First-principles data

a shorted capacitor of polar (Pca21) ZrO2 (001) between Mo(110) electrodes (8 cation planes thick, bcc Mo strained to fit the film, abrupt single-domain model, polarization counted from cubic fluorite, with 1/2 O added and 1/2 H added for each outermost cation at its top interface, polarized away from the top interface) was studied in TASK on r2SCAN+rVV10 geometries (remark: not checked against measurements), where its ΔΦBn (top interface, vs. stoichiometric interface) equals -0.15 eV.